crystal & space group & case & theory & remark & result \\
\hline
Hf3Al2 & P42/mnm & - & rev-vdW-DF2 & - & closest Al–Al separation 2.588 angstrom; nearest Al–Hf separation 2.734 angstrom; closest Hf–Hf separation 3.207 angstrom \\
one Sr atom dissolved in the fluorosilicate dielectric (SiOF) with 7% F & - & total charge +2, sample mean over the set of cells & DFT-r2SCAN & the glass is a bond-switching model & QTAIM charge of Sr at the transition state of migration 1.78 e; net spin moment at the migration saddle point 0 Bohr magnetons; nearest-neighbor distance of Sr at the transition state of migration 2.43 angstrom; E$_{strain}$ of the glass (transition state of migration) 1.48 eV \\
amorphous mixed oxide of indium, gallium and zinc in the atomic proportions 2:2:1 & - & O atom (bonded to 3 In and 1 Zn; 3.57 Å from the defect) at interstitial H (charge -1; as H on metal; nearest metals Ga at 1.6 Å, In at 1.9 Å, Ga at 2.7 Å, Zn at 3.1 Å and Ga at 3.2 Å) & LAK on r2SCAN geometries & such values missed their lab check; a learned potential made the glass; usually not the lowest form at this charge; the sign means little, as η is near 1 & ¹⁷O C_Q 2.56 MHz \\
gas-phase dissociation MnMe(CO)4⁻ → MnMe(CO)3⁻ + CO & - & - & ωB97M-V//ωB97X-D3(BJ) & not checked against measurements; the double hybrid and the other functionals disagree & dissociation energy at 0 K 1.52 eV \\
electron ionization of gaseous TaO with loss of a neutral oxygen atom to leave Ta⁺ + 2e⁻ & - & - & CCSD(T)//ωB97X-D3(BJ) & not checked against measurements; a large triples correction; an atom's spin-orbit lowering may be too small & thermochemical reaction threshold ΔE(0 K) 15.62 eV \\
pristine (010) facet of Pnma NiSi (smallest lattice constant b) & - & surface Ni atom (bonded to 4 Si, and to C of the adsorbate; 0.2 Å above the adsorbate-free surface's top heavy atom) beside reacted Cr(CO)6 (split into C5CrO5 (on Ni and Si) and CO (on Ni)), adsorbed at an areal density of 0.89/nm² & r2SCAN on r2SCAN+rVV10 geometries & the thin slab distorts; the surface is metastable, as it has a lower form; other products may be lower & Bader effective charge of nickel in the ground state -0.29 e; net Bader charge of the core-ionized nickel atom, core-hole charge included 0.02 e \\
Al(Me-amd)(CH$_{3}$)$_{2}$* → Al(Me-amd)(CH$_{3}$)* + CH$_{3}$* on the Al/Ir-terminated IrAl(110) surface & - & Me-amd: N,N'-dimethylacetamidinate & harmonic transition-state theory on rev-vdW-DF2 & this method missed its lab check on barriers; the barrier may be too low, as DFT didn't follow the whole path & base-10 logarithm of the forward reaction rate constant in s⁻¹ at 200 °C 8.7; base-10 logarithm of the forward reaction rate constant in s⁻¹ at 300 °C 9.4; base-10 logarithm of the forward reaction rate constant in s⁻¹ at 400 °C 9.9; log10 k$_{b}$ (s⁻¹ per site, unit coverages) at 300 °C 3.4; log10 of the reactive uptake coefficient per gas-surface collision at T = 300 °C 0.0 \\
polar orthorhombic (Pca21) HfO2 & - & clamped to the polar phase's (101) plane at -2% biaxial strain, in its own lowest orientation & DFT-PBEsol & not checked against measurements & relative energy (polar Pca2_1 film = 0) 0.0 meV per formula unit \\
InGaZnO$_{4}$ in the amorphous phase & - & In atom (with a share of the trapped electrons; neighbours O at 2.20, 2.25, 2.26 and 2.35 Å; nearest metal Zn at 2.76 Å; 1.75 Å from the defect) at an O vacancy (charge 0; the missing O was bonded to 1 In, 1 Ga and 1 Zn; nearest metals In at 1.8 Å, Zn at 1.9 Å, Ga at 2.3 Å, In at 2.9 Å and In at 3.5 Å) & r2SCAN ΔSCF & not checked against measurements; a learned potential made the glass & ΔE$_{B}$(In 3d) with respect to the pristine-film In average -0.14 eV \\
a-SiO$_{2}$ (4.1 F/nm²) & - & etch step (*O)SiF3 + HCl(g) → *OH + SiClF3(g) (HCl breaking the last Si-O back bond; once the site has reacted with 1 HF), surface Si with pre-reaction bonds to F of 1.56, 1.57 and 1.57 Å and to O of 1.61 Å, of which the 1.61 Å one breaks, lateral cell area 1.45 nm² & r2SCAN+rVV10 & one edge is a state of the slab's back; one patch of a glass that a learned potential made; one site of one small amorphous model; the surface is metastable, as it has a lower form & slab LUMO energy vs. vacuum after reaction, with any gas-phase product removed -2.52 eV \\
bixbyite In$_{2}$O$_{3}$ & - & silicon-oxygen pair ($\mathrm{Si_{In}}$–$\mathrm{O_{i}}$), charge 0, spin 1/2, on the In site with 6 O at a mean 2.19 Å, about C1 symmetry, nucleus: O with 1 Si at 1.68 Å and 3 In at 2.15 to 2.36 Å, 4.56 Å from the atom with the most spin & DFT-HSE06 & this charge is never the stable one & p-orbital spin population in the atom's PAW sphere 0.018 electrons \\
MoSi$_{2}$ & I4/mmm & C11b structure, equibiaxial tension in the (001) plane, out-of-plane stress relaxed & DFT-r2SCAN & - & smallest elastic wave modulus when biaxially strained by 12% 69.3 GPa \\
TiSi2 & Cmcm & interstitial Cl & DFT-PBEsol & not checked against measurements; a host atom left its site as it relaxed & ΔE$_{f}$ relative to the most stable Cl site (Ti-rich limit set by E$_{f}$ = 0 for a native defect) 4.04 eV; ΔE$_{f}$ relative to the most stable Cl site (Si-rich limit set by E$_{f}$ = 0 for a native defect) 2.87 eV; ΔE$_{f}$ relative to the most stable Cl site (midpoint chemical potentials) 3.40 eV \\
reaction TiCl$_{4}$(g) + Si$_{2}$Cl$_{6}$(g) → Ti(SiCl$_{3}$)Cl$_{3}$(g) + SiCl$_{4}$(g) & - & - & ωB97X-D3(BJ) & - & Ti-Si bond length in the first product (bond formed by the reaction) 2.50 angstrom; Mayer bond order (MBO) of the newly formed Ti–Si bond in the first product 0.92; Hirshfeld partial charge on the Ti atom of the first product 0.35 e; distance between the newly bonded Si and Cl atoms in the second product 2.02 angstrom; Mayer bond order of the new Si-Cl bond in the second product 1.25; q(Si) (Hirshfeld, second product) 0.34 e \\
bare Mo(110) surface relative to amorphous SiO$_{2}$ with 4.1 OH nm⁻² & - & initial uptake of MoO2Cl2 after the inhibitor hexamethyldisilazane (100 Pa; a layer with a one-molecule gap in each cell wherever it stays), precursor gas at 10 Pa & transition-state theory on r2SCAN+rVV10 (no better than guessing on published processes) & this method missed its lab check on sticking probabilities; first steps on ideal surfaces, not a film's selectivity; one patch of a glass that a learned potential made; the reference surface relaxed to a lower form; the slab has a lower form; this approach missed its lab check on selectivity & log10[uptake rate on Mo(110) / uptake rate on SiO$_{2}$] at 250 °C 6.3 \\
GaN & - & antisite nitrogen on the gallium sublattice ($\mathrm{N_{Ga}}$), charge -1, spin 1/2, about Cs symmetry, nucleus: Ga with 4 N at 1.86 to 1.97 Å, 3.45 Å from the atom with the most spin & DFT-HSE06 & the isotropic part lacks core polarization & ⁶⁹Ga isotropic hyperfine coupling -8.93 MHz; ⁶⁹Ga anisotropic hyperfine parameter b (A∥ = a + 2b) 0.42 MHz \\
4H-CSi & - & substitutional gold impurity at the silicon site ($\mathrm{Au_{Si}}$), ground-state structure at each charge state q & DFT-r2SCAN & not checked against measurements & (−1/0) charge transition level above the VBM 1.24 eV; ∂(ε(0/-1) − E$_{VBM}$)/∂P 3 meV/GPa; pressure coefficient of the depth of the (0/-1) charge transition level below the conduction band edge -1 meV/GPa \\
Cl on O's site in amorphous In-Ga-Zn oxide (In:Ga:Zn = 2:1:1) & - & at an O site originally bonded to Ga at 1.84 Å, Zn at 1.86 Å, In at 2.14 Å & HISS & a learned potential made the glass; not checked against measurements; one site in one model; includes a lasting rearrangement of the glass & reaction energy for filling the oxygen vacancy with ½Cl$_{2}$ (charge state 0 → +1, Fermi level at the CBM, negative if favorable) -2.34 eV; reaction energy for filling the oxygen vacancy with ½Cl$_{2}$ (charge state +2 → +1, Fermi level at the CBM, negative if favorable) -2.74 eV \\
Co substituting for Al at the Σ3 (111)[1-10] symmetric tilt grain boundary in CsCl-type RuAl & - & substituting on the most compressed Al site, one solute atom per 0.62 nm² & DFT-r2SCAN & not checked against measurements & segregation energy relative to a substitutional site in bulk RuAl (negative = favorable segregation) -0.19 eV \\
Lu-doped wurtzite Al$_{0.83}$Sc$_{0.17}$N with Lu on 16.7% of cation sites & - & fully relaxed Al$_{32}$Sc$_{8}$Lu$_{8}$N$_{48}$ supercell, one special quasi-random structure & HSE06 on r2SCAN+rVV10 geometries & this method missed its lab check & calculated energy band gap (counting any defect levels) 4.55 eV \\
model 3 of SiO$_{2}$ on polar 4H-SiC surfaces & - & Si atom (bonded to 4 C at 1.85 to 1.90 Å; 1.8 Å from the defect's centre; 1.3 Å into the 4H-SiC from the interface at the C face (000-1) of 4H-SiC) at a C dangling bond (backed by three Si) (charge 0; spin moment 1 μB; 0.9 Å into the 4H-SiC from the interface at the C face (000-1) of 4H-SiC) in a stack & HSE06 ΔSCF & atoms' shifts narrowly missed their lab check; one small model of the interface; the mean of any spin-split line; the frozen core made Si's shifts 12% too large in test molecules & Si 2p core-level shift relative to the mean binding energy inside defect-free 4H-SiC 0.15 eV \\
a-InGaO (In:Ga = 3:1) & - & In atom (neighbours O at 2.11, 2.13, 2.16, 2.23 and 2.26 Å; nearest metal In at 3.24 Å; 2.22 Å from the defect) with the most spin in its sphere at an O vacancy (charge +1; the missing O was bonded to 4 In; nearest metals In at 2.2 Å, In at 2.3 Å, In at 2.3 Å, In at 2.4 Å and In at 3.6 Å) & HSE06 on r2SCAN geometries & not checked against measurements; a learned potential made the glass; it may ionize in a larger cell; this method's Ga and In couplings were 30 to 70% too small in two measured radicals; the isotropic part lacks core polarization; this form is never the stable one in HSE06 & A$_{iso}$(¹¹⁵In) 1012 MHz; ¹¹⁵In A-tensor principal value (smallest by absolute value) 982 MHz; principal value of A(¹¹⁵In) with the second-largest magnitude 983 MHz; principal ¹¹⁵In hyperfine coupling constant of greatest magnitude 1073 MHz \\
amorphous mixed oxide of indium, gallium and zinc in the atomic proportions 4:2:3 & - & O atom (bonded to 4 In; 2.70 Å from the defect) at an O vacancy holding one H (charge +1; as H on metal; the missing O was bonded to 3 In and 1 Zn; nearest metals In at 2.1 Å, In at 2.3 Å, Zn at 2.4 Å, In at 2.7 Å and Zn at 3.1 Å) & DFT-r2SCAN & not checked against measurements; a learned potential made the glass; without the cell's charged background, about 0.2 eV higher per unit of positive charge; with the core hole its sign may differ & initial-state contribution to the O 1s binding energy shift from the average over O atoms in the defect-free film 0.13 eV; O 1s binding energy shift in the initial-state approximation, relative to the same atom without the defect 0.30 eV \\
gallium- and yttrium-codoped wurtzite AlN, with 4.17% and 4.17% of cation sites occupied, respectively & - & cell and ions relaxed to zero stress, one Al$_{44}$Ga$_{2}$Y$_{2}$N$_{48}$ SQS cell, single ferroelectric domain & r2SCAN+rVV10 & this method missed its lab check & piezoelectric coefficient d$_{33}$ 5.8 pm/V; piezoelectric coefficient d$_{31}$ -2.4 pm/V; piezoelectric coefficient d$_{15}$ -3.1 pm/V; substrate-clamped piezoelectric response d33,f along c 4.32 pm/V \\
WAlB & Cmcm & r2SCAN structure, axes c < a < b & r2SCAN + spin-orbit coupling & - & product of bulk resistivity and electron mean free path for current along a, with constant mean free path 15.8 ×10⁻¹⁶ Ω m²; resistivity–mean free path product for transport along b, constant-λ approximation 60.0 ×10⁻¹⁶ Ω m²; ρλ along the c axis at constant λ 27.0 ×10⁻¹⁶ Ω m²; ρλ (constant λ, from direction-averaged σ) 25.7 ×10⁻¹⁶ Ω m² \\
adsorbate-free Mo(110) surface & - & ordered monolayer of the thiol C10H5F17S (R-SH → RS* + ½ H2, R = 1H,1H,2H,2H-perfluorodecyl) & r2SCAN+rVV10 on rev-vdW-DF2 geometries & not checked against measurements; a small difference, which magnifies errors & ΔE$_{rxn}$ per additional molecule for a coverage change from 2.38 to 2.86 nm⁻² (exothermic if negative) -3.6 eV; ΔE$_{rxn}$ per additional molecule for a coverage change from 2.86 to 3.58 nm⁻² (exothermic if negative) -2.9 eV \\
fcc Rh(111) / Ir2Si-terminated MnP-type IrSi(101) junction & - & bottom-up layer order, 12:3 surface-cell ratio, up to 2.4% applied strain, close-packed rows parallel & DFT-r2SCAN & an idealized interface; a lower structure may exist & Q$_{Bader}$/A of the lower Rh -4.3 e/nm²; net Bader charge per unit area on the top IrSi 4.3 e/nm² \\
Ti on W's site beside O on Se's site in free-standing monolayer 2H-WSe2 & - & - & r2SCAN+rVV10 & such values missed their lab check & (−1/0) charge transition level above the VBM 0.59 eV; (−1/0) charge transition level below the CBM 1.11 eV; (0/-1) charge transition level relative to the vacuum level -4.75 eV; (−2/−1) charge transition level above the VBM 1.60 eV; (−2/−1) charge transition level below the CBM 0.11 eV; (-1/-2) charge transition level relative to the vacuum level -3.75 eV \\
amorphous MoO$_{3}$ with an OH density of 4.1 nm⁻², as a model of native Mo oxide & - & tetrakis(dimethylamido)molybdenum adsorbed, 1.46 nm² supercell, gas pressure 10 Pa & transition-state theory on HSE06-D3(BJ)//r2SCAN+rVV10 & not checked against measurements; one patch of a glass that a learned potential made & log10 θ$_{mol}$,eq (fractional, non-reactive) at 250 °C 0.0 \\
Cl-decorated interface (8.1 Cl/nm²) between two L1_2-phase Al$_{3}$Sc(111) crystals & - & written from bottom to top, close-packed rows parallel, upper lead a twin of the lower & LAK + Landauer transport & the same calculation in r2SCAN missed its lab check on sharp joins of pure metals; an idealized interface; a lower structure may exist & areal resistance 20.8 fΩ m²; average reflection probability R 91.8 %; Landauer conductance per unit cross-sectional area 0.04415 ×10¹⁵ S/m² \\
Al6Re & Cmcm & interstitial O & RPBE + defect scattering theory & not checked against measurements; only the initial slope, as a whole at.% may add far less & Tr(Δρ$_{0}$)/(3c) (c → 0) 19.8 μΩ cm per at.% \\
a-Si$_{3}$N$_{4}$ surface bearing 4.3 NH$_{2}$ groups and 4.3 NH groups per nm² & - & reaction [C5H7O2]* + Mo(NtBu)2(NMe2)2 → NMe2* + [C5H7O2]Mo(NtBu)2(NMe2) (Mo(NtBu)2(NMe2)2 = bis(tert-butylimido)bis(dimethylamido)molybdenum) at a full inhibitor layer of acetylacetone (enol) (bound by Hacac + NH2* → C5H7O2* + NH3; 3.4 per nm²), 1.16 nm² surface unit cell & rev-vdW-DF2//r2SCAN+rVV10 & not checked against measurements; from a constrained structure, not a true saddle; its edge-sharing tetrahedra may be unusually reactive; one patch of a glass that a learned potential made; the slab has a lower form & transition-state energy relative to the separated reactants 4.92 eV \\